DFT results

gallium zinc oxide (amorphous, 1 Ga per 5 Zn), Zn atom (neighbours O at 1.89, 1.97 and 2.12 Å; H at 1.62 Å; nearest metal Zn at 2.77 Å; 1.62 Å from the defect) at interstitial H (charge -1; as H on metal; nearest metals Zn at 1.6 Å, Zn at 1.8 Å, Zn at 3.0 Å, Zn at 3.0 Å and Zn at 3.2 Å) / LAK on r2SCAN geometries (remark: such values missed their lab check; a learned potential made the glass; usually not the lowest form at this charge) / ⁶⁷Zn quadrupolar coupling constant C_Q: 40.5 MHz / electric field gradient asymmetry parameter: 0.30
amorphous phase of In-Ga-Zn-O with 1:3:6 cation stoichiometry, Zn atom (bonded to 4 O; 3.68 Å from the defect) at an O vacancy (charge 0; the missing O was bonded to 2 Ga and 1 Zn; nearest metals Ga at 1.0 Å, Ga at 2.0 Å, Zn at 2.4 Å, Zn at 3.1 Å and Zn at 3.6 Å) / r²SCAN (remark: such values missed their lab check; a learned potential made the glass) / ⁶⁷Zn quadrupolar coupling constant C_Q: -34.8 MHz / electric field gradient asymmetry parameter: 0.84